[optB86b-vdW on r²SCAN geometries] Hf [P63/mmc], dissolved Nb (remark: the same calculation in r2SCAN missed its lab check on differences between solutes): equilibrium activation energy of diffusion by vacancies, from its most stable site = 2.97 eV